First-principles data

- CaIrAs (P2$_{1}$3): r2SCAN mean Bader basin volume (Ca) 14.4 Å³, mean Bader basin volume (Ir) 28.6 Å³, mean Bader basin volume (As) 21.9 Å³